- MgXe2 [P4/nmm]: r2SCAN+rVV10 states at the Fermi level 0.19 per eV per atom
- Pa2CrCdO8 [I-4]: DFT (r2SCAN) formation energy -2.97 eV/atom
- MgZrIn [P63/mmc]: DFT (r2SCAN) volume 21.6 Å³/atom
- GaIn3Sr2 [Cm]: DFT (r2SCAN) nearest neighbours (In–Ga) 2.80 Å, nearest neighbours (Sr–In) 3.39 Å
- Fe7Ba2O18 [P-1]: hybrid DFT (HSE06) calculated least direct gap 0.96 eV
- Y2SbS [R-3m]: r2SCAN+rVV10 interband ε2 (0.5 eV) 12, interband ε2 (0.75 eV) 12, interband ε2 (1 eV) 11, interband ε2 (1.25 eV) 7.9, interband ε2 (1.5 eV) 6.7, interband ε2 (2 eV) 6.0
- MnKSb [P4/nmm], 121Sb Mössbauer parameters: r2SCAN+rVV10 isomer shift against InSb (Sb) 1.39 mm/s, quadrupole coupling (Sb) 0.16 mm/s, field gradient Vzz (Sb) -0.37 ×10²¹ V/m², field gradient's asymmetry (Sb) 0.00
- Mn2CaO4 [Pnma]: r2SCAN+U nearest neighbours (Mn–O) 1.90 Å, nearest neighbours (Ca–O) 2.38 Å
- Rb2ZnGe2O6 [C2221]: DFT (r2SCAN) nearest neighbours (Ge–O) 1.73 Å, nearest neighbours (Zn–O) 1.95 Å, nearest neighbours (Rb–O) 2.87 Å
- Nb4AgGaC2 [P-6m2]: DFT (r2SCAN) bulk modulus 177 GPa
- Al2Mg2Sr [I4/mmm]: DFT (r2SCAN) unscreened plasma energy of free electrons 4.93 eV, least unscreened plasma energy over polarisations 4.67 eV, lowest plasmon 11.31 eV, plasmonic quality −ε1/ε2 at 633 nm 0.50, sunlight absorbed by an opaque piece 40 %, daylight through a 10 nm film 31 %
- Sc2Y [Cmcm]: DFT (r2SCAN) volume 27.8 Å³/atom